strontium dialuminate (SrAl₄O₇) [C2/c], Ni incorporated on the Al sublattice (site 1 of 2), 1-in-8 replacement by r²SCAN → energy of substitution 6.56 eV